According to rev-vdW-DF2, the reaction Mo((CH3)3CN)(N(CH3)2)2* → Mo(N(CH3)2)2* + (CH3)3CN* on Mo(111) (remark: this method puts whole depositions too far uphill) has a ΔrE for separately adsorbed species of -0.29 eV. According to rev-vdW-DF2, the reaction Ru(acac)2(CO)2* + H* → Ru(acac)(CO)2* + Hacac* on Ru(10-15) (Hacac: acetylacetone (enol), acac: acetylacetonate) (remark: this method puts whole depositions too far uphill) has a ΔrE for separately adsorbed species of -2.22 eV.